## a free-standing (-111) film of 8 cation layers cut from monoclinic (P21/c) Hf0.5Zr0.5O2, Hf and Zr in alternate planes, bare
one-shot HSE06 on r2SCAN+rVV10 orbitals and geometries results
remark: not checked against measurements; the k-mesh can miss a band edge
depth of the valence band maximum below the higher of the two surface vacuum levels: 7.59 eV
ionization potential (IP) at the face with the lower vacuum level: 7.56 eV
electron affinity (E_vac − EC), higher-E_vac face: 2.48 eV
electron affinity of the surface with the lower vacuum level: 2.45 eV
theoretical Eg (counting any surface states): 5.1 eV

## gallium arsenide, Cu substitutional on Ga, in its lowest form at each charge
DD-r2SCAN results
relaxation volume of the defect with charge -1, electron chemical potential at the VBM: -4.9 Å^3
ΔV_rel (q = -1, EF = EC): -23.2 Å^3
lowest (most negative or least positive) strain derivative of the formation energy among defect orientations, (001) biaxial tension, charge state -1, Fermi level at the valence band maximum: -32 meV/%
biaxial strain coefficient of the defect formation energy ((001) plane, tensile positive), highest value over all orientations, charge state -1, Fermi energy at the valence-band edge: 56 meV/%
strain sensitivity of the defect formation energy under [110] uniaxial tensile stress, signed minimum over orientations (q = -1, Fermi level at VBM): -16 meV/%
maximum strain derivative of the defect formation energy over orientations, uniaxial tension along [110], charge state -1, Fermi level at the VBM: 27 meV/%

## oxygen interstitial in a TiN(001)/amorphous SiO₂/TiN(001) sandwich with 1.7 additional oxygen atoms per nm², 1.8 Å from the electrode's outer plane at interface 2, 8.6×10¹³ per cm²
PBEsol results
remark: one site in one model
electrons donated by the defect to the electrode (Bader): -1.22
Bader partial charge of O: -1.38 e

## amorphous InGaZnO_x (In/Ga/Zn molar ratio 1/1/2), O atom (bonded to 2 In and 2 Zn; 2.71 Å from the defect) at interstitial H (charge -1; as H on metal; nearest metals In at 1.8 Å, In at 2.0 Å, In at 2.9 Å, Zn at 3.0 Å and Zn at 3.0 Å)
HSE06 on r2SCAN geometries results
remark: such values missed their lab check; a learned potential made the glass; usually not the lowest form at this charge; includes a lasting rearrangement of the glass
¹⁷O QCC (C_Q): -3.16 MHz

## C54 TiSi2(001) / about 5 Å of melt-quenched TaN / C54 TiSi2(001) junction, the lowest in energy of 3 small samples, listed from the bottom up, close-packed rows parallel, with a the shortest axis and c the longest
LAK + Landauer transport results
remark: the same calculation in r2SCAN missed its lab check on sharp joins of pure metals; a learned potential made the glass; the film is partly ordered; the film has reacted with the leads
specific resistance (resistance × area): 4.31 fΩ m²
R̄: 70.0 %
Landauer G/A: 0.1624 ×10¹⁵ S/m²

## a-InGaZnO₄ cooled at a rate of 270 × 10¹² K/s, 12 non-hydroxyl O atoms (those within 4 Å of the defect) at interstitial H (charge +1; as a hydroxyl; nearest metals Zn at 2.3 Å, In at 2.6 Å, Ga at 2.6 Å, Zn at 2.7 Å and In at 3.0 Å)
r²SCAN results
remark: not checked against measurements; a learned potential made the glass; without the cell's charged background, about 0.2 eV higher per unit of positive charge
initial-state ⟨EB(defect) − EB(no defect)⟩ for the O 1s level of the same atoms: -0.02 eV

## atomic chlorine adsorbed on the clean (0001) facet of Co, coverage 1.19 per nm²
RPBE results
shortest interfacial Cl-Co bond, adsorbate Cl to substrate Co: 2.38 Å

## β-Ga2O3 (C2/m), N on O's site, threefold (two tetrahedral Ga neighbors) O site, charge -1, no free-carrier scattering, 1e20 defects/cm³, averaged over directions
HSE06 (partly with r2SCAN force constants) + T-matrix and Boltzmann transport results
remark: the same calculation in r2SCAN missed its lab check on dopants that give free carriers
κL (300 K, defect mass perturbation only): 16.2 W m-1 K-1

## gas-phase dissociation ScEtCl2⁻ (rearranged) → ScEtCl⁻ + Cl
ωB97M-V//ωB97X-D3(BJ) results
remark: not checked against measurements
dissociation energy (T = 0 K): 5.61 eV

## aluminum nitride, H-H pair (Hᵢ–Hᵢ), charge 0, C3v symmetry
RPBE at r2SCAN's lattice results
length of the defect's H-H bond: 0.746 Å

## hcp Ru(0001) / 7.2 N atoms per nm² / CsCl-type RuAl(110) junction, listed from the bottom up, matched at 15:8 surface cells, strained by up to 2%, close-packed rows parallel
LAK + Landauer transport results
remark: the same calculation in r2SCAN missed its lab check on sharp joins of pure metals; an idealized interface; a lower structure may exist
specific resistance (resistance × area): 1.77 fΩ m²
electron reflection coefficient R (mean), bottom Ru side incidence: 75.5 %
mean electron reflection probability, upper RuAl side: 69.5 %
Landauer G/A: 0.4094 ×10¹⁵ S/m²

## reaction Sc(CH3NC(CH3)NCH2)(Me-amd)2* → Sc(Me-amd)2* + CH3NC(CH3)NCH2* on Al/Sc-terminated Al3Sc(111), Me-amd: N,N'-dimethylacetamidinate
rev-vdW-DF2 results
remark: the barrier may be too low, as DFT didn't follow the whole path
Sc-N separation at the saddle point for the dissociating bond: 3.10 Å
modulus of the imaginary harmonic frequency of the transition structure on a rigid slab: 23 1/cm
net atomic Bader charges summed over the adsorbate in the transition state: -1.43 e
zero-point energy correction to the forward activation energy: 0.01 eV

## pristine TiN (100) facet, N atom (bonded to N, and to Ti of the surface) of intact adsorbed N2, coverage 0.86 per nm²
PBEsol ΔSCF on r2SCAN+rVV10 geometries results
remark: its lab check passed, but had no case like this
N 1s binding energy (referenced to the Fermi level, calibrated to one measured line): 400.20 eV
N 1s relative binding energy (substrate line set to zero): 2.76 eV

## polar orthorhombic hafnium oxide (Pca2₁), migration of the Sn interstitial, path: the lowest for long-range travel along one line, charge +4
r²SCAN results
remark: depends on the cell's size; not checked against measurements
activation energy for migration under hydrostatic strain, volume change -1.5%: 2.551 eV
activation energy for migration under hydrostatic strain, volume change +1.5%: 2.626 eV
hopping barrier for (001) biaxial strain of -2%: 2.447 eV
hopping barrier for (001) biaxial strain of +2%: 2.618 eV
activation energy for migration with uniaxial stress along [100] giving -1% strain: 2.571 eV
activation energy for migration with uniaxial stress along [100] giving +1% strain: 2.608 eV

## gas-phase reaction GaHI2 → GaI2 + H
a collision-limit estimate on CCSD(T)//PBE0-D3(BJ) results
remark: not checked against measurements
upper bound on log10(k∞/s⁻¹) at 200 °C: -17.1
upper bound on log10(k∞/s⁻¹) at 300 °C: -11.2
upper bound on log10(k∞/s⁻¹) at 400 °C: -7.1

## SiH₂Cl₂/Mo(110)
detailed balance with unit sticking on rev-vdW-DF2 results
remark: this method missed its lab check on binding energies; some starts fell apart, so it may be short-lived
log10 of the thermal desorption rate constant k_des in s⁻¹ at 200 °C: -10.6
log10 of the thermal desorption rate constant k_des in s⁻¹ at 300 °C: -5.9
log10 of the thermal desorption rate constant k_des in s⁻¹ at 400 °C: -2.6

## cobalt disilicide (Fm3̄m), fluorite-type structure, in uniaxial strain normal to (111), lateral lattice held
PBEsol results
remark: past the first instability in r2SCAN
true tensile stress at 27% strain: 33.1 GPa
true tensile stress at 30% strain: 27.4 GPa

## Br⁻ + SiHFCl⁺ ion-pair channel of gas-phase SiHFClBr under electron impact
r2SCAN-D4//ωB97X-D3(BJ) results
remark: not checked against measurements
thermodynamic threshold (T = 0 K): 8.89 eV

## gaseous RuClBr3, name: tribromochlororuthenium
ωB97M-V//ωB97X-D3(BJ) results
Ru 4d character of the orbital vacated on vertical ionization: 54 %
Br 4p character of the orbital vacated on vertical ionization: 36 %
Cl 3p character of the orbital vacated on vertical ionization: 9 %
root-mean-square orbital radius r_rms of the electron removed by vertical ionization: 1.9 Å

## one Cd atom on free-standing graphene with a trivacancy
r2SCAN+rVV10 results
remark: not checked against measurements; a trap on the path costs more to leave; leaving the opening costs more
through-plane migration barrier across the sheet from the landing site: 0.09 eV

## aluminum arsenide, interstitial Ru
r²SCAN results
remark: the spin is unsure; a lower state may be missing
number of singly occupied orbitals in the +2 charge state: 0.0
number of singly occupied orbitals in the +1 charge state: 1
number of singly occupied orbitals in the 0 charge state: 2
on-site magnetic moment of Ru in the +1 charge state, integrated over the PAW sphere: 0.77 μ_B
on-site magnetic moment of Ru in the 0 charge state, integrated over the PAW sphere: 1.48 μ_B

## low quartz (silica), migration of the P interstitial, path: the lowest for long-range travel along one line, charge -1
r²SCAN results
remark: a rival form or path lies close; not checked against measurements
minimum eigenvalue of ΔPij = Pij(saddle) − ⟨Pij(ground state)⟩, averaged over orientations, P being the elastic dipole tensor (positive for expansion): -8.4 eV
middle principal value of the elastic dipole difference between the transition state and the orientational average of the ground state, positive for expansion: -6.0 eV
largest eigenvalue of ΔPij = Pij(saddle) − ⟨Pij(ground state)⟩ averaged over orientations (positive for lattice expansion): 2.2 eV

## splitting of BH₂OC(CH₃)(CHC(CH₃)(O))* on Ru(101̄1) into co-product adsorbates acetylacetonate (acac*) and BH₂*, acac: acetylacetonate
rev-vdW-DF2 results
remark: not checked against measurements
reaction energy relative to isolated adsorbed species, without coadsorbate interactions: -0.39 eV

## IrO2 (P42/mnm), F migration by the interstitial mechanism
r²SCAN results
remark: not checked against measurements
classical energy barrier to three-dimensional migration (no ZPE): 2.20 eV
ZPE-corrected migration barrier for 3D diffusion: 2.19 eV